crystal	case	theory	remark	result
Si migration (inward) at Al3Ti(110) (Al termination)	1.4 silicon atoms nm⁻², surface to subsurface (depth ≤ 2.15 Å), most stable site in each region	BEEF-vdW on rescaled rev-vdW-DF2 geometries	not checked against measurements; metastable, as a structure with a displaced host atom lies lower; a lower minimum on the outer side makes the barrier from there higher; the saddle leads to a state with a displaced host atom	overall electronic energy barrier (w/o ZPVE) 1.62 eV
HfF4(-111) slab	ligand transfer F* + Hhfac → hfac* + HF, which hands hfac to a top Hf atom (originally bonded to 6 F), surface unit cell of 1.78 nm²	HSE06-D3(BJ)//r²SCAN+rVV10	r2SCAN+rVV10 missed its lab check on barriers; a more strongly bound state lies off this path	max_(i<j) (Ej − Ei) along the reaction path, including desorption 0.73 eV
migration of the H atom deeper into Ru at its (10-11) surface	10.6 at./nm² of adsorbed H (7 per simulation cell), weakest-bound atom migrating from the shallower (≤ 2.15 Å) to the deeper (2.15–4.3 Å) subsurface region, most stable site in each, others as surface spectators	RPBE on rescaled rev-vdW-DF2 geometries	not checked against measurements	overall electronic energy barrier (w/o ZPVE) 0.67 eV
inward N diffusion step at the NiSi(010) surface terminated by Ni and Si	b < a < c, 1.7×10¹⁴ N atoms/cm², inward from the best on-surface site to the best site in the top 2.15 Å	BEEF-vdW on rescaled rev-vdW-DF2 geometries	not checked against measurements; a whole plane shifted sideways, so it may depend on the slab's size	overall electronic energy barrier (w/o ZPVE) 2.12 eV
amorphous HfO2 film surface carrying 6.7 fluorine atoms per nm²	ligand transfer F* + Sn(acac)2 → acac* + SnF(acac), which hands acac to a top Hf atom (originally bonded to 5 F and 1 O), surface unit cell of 1.19 nm²	RPBE//r²SCAN+rVV10	r2SCAN+rVV10 missed its lab check on barriers; a higher saddle may lie on the way; a lower path may exist; a more strongly bound state lies off this path; one patch of a glass that a learned potential made; the saddle may be that of another motion; the surface is metastable, as it has a lower form	max_(i<j) (Ej − Ei) along the reaction path, including desorption 1.22 eV
migration of the H atom deeper into Pt at its (111) surface	adsorbed hydrogen at 10.6 atoms per nm² (5 per cell), only the most loosely bound atom leaving the adlayer, from its most favorable surface site to its most favorable site at most 2.15 Å below the surface	BEEF-vdW on rescaled rev-vdW-DF2 geometries	not checked against measurements	overall electronic energy barrier (w/o ZPVE) 0.82 eV
InF3(01-12) slab	ligand transfer F* + BBr3 → Br* + BFBr2, which hands Br to a top In atom (originally bonded to 6 F), surface unit cell of 1.17 nm²	HSE06-D3(BJ)//r²SCAN+rVV10	r2SCAN+rVV10 missed its lab check on barriers; a more strongly bound state lies off this path; includes a rearrangement after desorption; no saddle was found	max_(i<j) (Ej − Ei) along the reaction path, including desorption 0.43 eV
hydroxylated α-cristobalite SiO2(101) (4.9 OH/nm², single silanols)	etch step (*NH)SiF2(CH3) + HF(g) + NH3(g) → *NH2 + NH3(g) + SiF3(CH3)(g) (HF breaking the last Si-N back bond, with NH3 as the proton's relay), 1.63 nm² supercell	r²SCAN+rVV10	this method missed its lab check on barriers; a better way to the gas may need less; a lower path may exist; a proton is already shared or passed in the adsorbed state	ΔE_overall (maximum of later-state minus earlier-state energy, incl. desorption) 1.31 eV
clean amorphous Al2O3 surface	etch step *OH + *OH → *O + H2O(g) (H2O forming from OH and a neighbouring OH; once the site has reacted with 2 HCl), r(O–H) 0.97 Å, r(O–Al) 1.85, 1.88 and 2.40 Å in the initial state, scission of the 0.97 Å bond, 1.11 nm² cell	HSE06-D3(BJ)//r²SCAN+rVV10	not checked against measurements; a higher saddle may lie on the way; includes a rearrangement after desorption; one patch of a glass that a learned potential made; the initial surface may have a lower form	ΔE_overall (maximum of later-state minus earlier-state energy, incl. desorption) 1.91 eV
outward diffusion of Cl at the Si/Ti-terminated Ti5Si3(0001) surface	2.1 Cl atoms/nm², from its most stable site up to 2.15 Å deep to that on the surface	r²SCAN+rVV10 on rescaled rev-vdW-DF2 geometries	not checked against measurements; the slab may have a lower magnetic state; run without spin, though it may be magnetic	overall electronic energy barrier (w/o ZPVE) 1.93 eV
Re(0001) whose terrace holds 3.8 Cl atoms per nm²	etch step *ReCl2 + *Cl → ReCl3(g) (the Re is an adatom, and takes Cl from the terrace), surface unit cell of 1.05 nm²	rev-vdW-DF2//r²SCAN+rVV10	not checked against measurements; a lower path may exist; the open-shell product is less sure; the products lie above the transition state; the saddle covers only part of the step; the saddle may be that of another motion	max_(i<j) (Ej − Ei) along the reaction path, including desorption 6.26 eV
β-Si3N4(0001) with 6.0 NH2 and 6.0 NH per nm²	reaction Si-N-H* + Ti(NMe2)4 → Si-N-Ti(NMe2)3* + HNMe2 (next cycle's ligand exchange; following N-H* + SiCl4 → N-SiCl3* + HCl and then N-SiCl3* + NH3 → N-SiCl2(NH2)* + HCl and then N-SiCl2(NH2)* + NH3 → N-SiCl(NH2)2* + HCl and then N-SiCl(NH2)2* + NH3 → N-Si(NH2)3* + HCl; the grafted Si is bonded to one NH of the surface), 1.50 nm² cell	HSE06-D3(BJ)//r²SCAN+rVV10 with a ωB97M-V cluster correction	r2SCAN+rVV10 missed its lab check on barriers; includes a rearrangement after desorption	effective activation barrier E_eff (maximum height of any state above any preceding state, desorption included) 0.80 eV
ScF3(100) at its fivefold site	ligand transfer F* + AlCl(CH3)2 → Cl* + AlF(CH3)2, which hands Cl to a top Sc atom (originally bonded to 5 F; already with 1 Cl in place of as many F), surface unit cell of 1.62 nm²	rev-vdW-DF2//r²SCAN+rVV10	r2SCAN+rVV10 missed its lab check on barriers; a higher saddle may lie on the way; a lower path may exist; a more strongly bound state lies off this path; other bonds change too; the saddle covers only part of the step; the saddle may be that of another motion	max_(i<j) (Ej − Ei) along the reaction path, including desorption 2.10 eV
boron diffusion from below toward the Nb(110) surface	boron at 1.6 atoms/nm², resurfacing from the most favorable site at most 2.15 Å deep to the most favorable surface site	rev-vdW-DF2	not checked against measurements	overall electronic energy barrier (w/o ZPVE) 0.95 eV; barrier zero-point correction ΔZPE -0.04 eV; frequency factor at 300 °C 9.4e+12 s⁻¹
inward diffusion of Cl at the Co/Si-terminated CoSi(100) surface	1.3 Cl atoms/nm², from its most stable site on the surface to that 2.15 to 4.3 Å deep	rev-vdW-DF2	not checked against measurements; a lower route may have been missed; the saddle leads to a state with a displaced host atom	overall electronic energy barrier (w/o ZPVE) 9.52 eV; barrier zero-point correction ΔZPE 0.02 eV; frequency factor at 300 °C 7.4e+11 s⁻¹
(10-10) surface of fluorinated wurtzite-type ZnO, 11.9 F atoms/nm²	ligand transfer F* + SiHCl3 → Cl* + SiHFCl2, which hands Cl to a top Zn atom (originally bonded to 4 F and 1 O), surface unit cell of 1.34 nm²	RPBE//r²SCAN+rVV10	r2SCAN+rVV10 missed its lab check on barriers; a higher saddle may lie on the way; a more strongly bound state lies off this path; includes a rearrangement after desorption; the saddle covers only a later part of the step; the surface is metastable, as it has a lower form	max_(i<j) (Ej − Ei) along the reaction path, including desorption 1.91 eV
non-crystalline InGaZnO4 bearing 6.9 surface OH groups per nm²	reaction OH* + aniline → NHPh* + H2O (surface group's replacement), 1.16 nm² surface cell	r²SCAN+rVV10	not checked against measurements; a higher saddle may lie on the way; one patch of a glass that a learned potential made; other bonds change too; the barrier may be largely the molecule's release from another site; the path ends above the lowest product, and the step's own rise may be far lower	effective activation barrier E_eff (maximum height of any state above any preceding state, desorption included) 1.54 eV
H migration (inward) at ZrSi2(021) (Si termination)	axes c < a < b, the most weakly bound atom of an adsorbed layer of 9.8 H atoms/nm² (6 per cell), with the others left on the surface, from its most stable site up to 2.58 Å deep to that 2.58 to 5.16 Å deep	RPBE on rescaled rev-vdW-DF2 geometries	not checked against measurements	overall electronic energy barrier (w/o ZPVE) 0.35 eV